* VSnSe4 [P2/m]: PBE+D3(BJ) volume per atom 22.4 Å3/atom
* C1 Ga1 Ge1 Ta1 [No. 156]: PET-OMat-S (machine-learned potential) lowest optical phonon frequency at Γ (imaginary shown as negative) -57.21 cm⁻¹